DFT results

Compound & Space group & Method & Remark & Magnetic moment [μB/atom] \\
\hline
BaIrGa$_{4}$ & Pmma & r²SCAN & - & 0.00 \\
C15 RbBi$_{2}$ & - & r2SCAN+rVV10 & - & 0.00 \\
RaCd2As2 & Pnma & r2SCAN+rVV10 & - & 0.00 \\
cubic I₆K₈Pd & Fm-3m & r2SCAN+rVV10 & - & 0.00 \\
Ba2ZnHfGeO3 & P4/nmm & GGA-PBEsol & - & 0.00 \\
Pt$_{2}$SbTe$_{3}$ & P$\bar{3}$m1 & r²SCAN & - & 0.00 \\
Na$_{4}$Mg$_{2}$SiAs$_{4}$ & I$\bar{4}$2m & r²SCAN & - & 0.00 \\
Cs$_{2}$NiO$_{4}$ & Pnma & r²SCAN & - & 0.00 \\
W7As2 & I4/mmm & r²SCAN & - & 0.00 \\
MnZr(BO$_{3}$)$_{2}$ & R$\bar{3}$ & r2SCAN+U & - & 0.00 \\
NiCo$_{3}$As$_{4}$Te$_{4}$ & R3 & r²SCAN & - & 0.08 \\
ZnTeO4 & P2/c & GGA-PBEsol & - & 0.00 \\
CaPtGa$_{2}$ & Cmcm & r²SCAN & - & 0.00 \\
ScGa$_{3}$O$_{6}$ & R3 & PBE0 & - & 0.00 \\
ordered Sn$_{0.125}$Ge$_{0.875}$ & P$\bar{4}$3m & r²SCAN & - & 0.00 \\
Na$_{2}$CaLa$_{2}$V$_{3}$O$_{13}$ & P2$_{1}$/m & r2SCAN+U & the magnetic order is undecided & 0.05 \\
MoAs$_{2}$Te$_{2}$ & P3m1 & r2SCAN+rVV10 & - & 0.00 \\
MnCr$_{22}$VO$_{72}$ & Pm & r2SCAN+rVV10 & - & 0.00 \\
Mg2GeO4 & Imma & r²SCAN & - & 0.00 \\
KTaW$_{8}$Se$_{6}$S$_{12}$ & P6$_{3}$/mmc & r2SCAN+rVV10 & - & 0.00 \\
LiSrLa$_{3}$ZnSb$_{2}$O$_{12}$ & P1 & r²SCAN & - & 0.00 \\
Zr4AlBi2N2 & P63/mmc & r²SCAN & - & 0.00 \\
Rh3Ir & P63/mmc & r²SCAN & - & 0.00 \\
Hf3GeB4 & R-3m & r²SCAN & - & 0.00 \\
La$_{3}$GeTe$_{2}$ & C2/m & r2SCAN+rVV10 & - & 0.00 \\
InZr$_{3}$S$_{6}$ & R$\bar{3}$ & r2SCAN+rVV10 & - & 0.00 \\
Ba$_{2}$C$_{3}$ & Pnnm & r2SCAN+rVV10 & - & 0.00 \\
Ba$_{3}$MgIr$_{2}$ & Cmcm & r2SCAN+rVV10 & - & 0.00 \\
Sr$_{2}$BiAlO$_{6}$ & R$\bar{3}$ & HSE & - & 0.00 \\
Hf$_{3}$ZrC$_{3}$N & P6$_{3}$mc & r²SCAN & - & 0.00 \\
Sc$_{4}$SnS$_{3}$ & Pnnm & r²SCAN & - & 0.00 \\
Rb$_{2}$Ba$_{4}$Mn$_{5}$TeO$_{18}$ & R$\bar{3}$m & r2SCAN+U & the magnetic order is undecided & 0.10 \\